formula & case & functional & unit-cell parameter a [Å] & mean nearest-neighbour distance [Å] & vertical distance between the top and bottom atoms [Å] & centre-to-centre interlayer spacing [Å] \\
\hline
HfSeTe & sheet, two layers, turned 180°, Te over Hf & PBE+D3(BJ) & 3.809 & 2.738 & 9.893 & 6.519 \\
C & isolated sheet, 2L, parallel orientation, C eclipsing C & rVV10 & 2.471 & 1.427 & 3.597 & 3.597 \\
BiSbSTe$_2$ & isolated sheet, bilayer, parallel stacking, Te over S & r2SCAN+D3(BJ) & 4.185 & 2.924 & 18.23 & 11.01 \\
cadmium bromide CdBr$_2$ & isolated sheet, bilayer, parallel stacking, Br above subsurface Br & rev-vdW-DF2 & 4.004 & 2.801 & 9.480 & 6.316 \\